We ran r2SCAN meta-GGA on Al1 Ni6 Sn1 (space group P4/mmm) and found that its V/N is 12 Å³ per atom.

When the (11-22) surface of YGa2 (space group P6/mmm) is calculated with r2SCAN meta-GGA, the surface energy γ is 1.2 J m-2.

When the (10-1) surface plane of Pt1 Y2 Zn1 (space group P2$_1$/m) is calculated with r2SCAN meta-GGA, the work function φ is 3.5 eV.

We ran r²SCAN+rVV10 on B1 Ba1 Na1 S3 (space group P2$_1$/c) and found that its net spin moment is 0.0 μB/atom.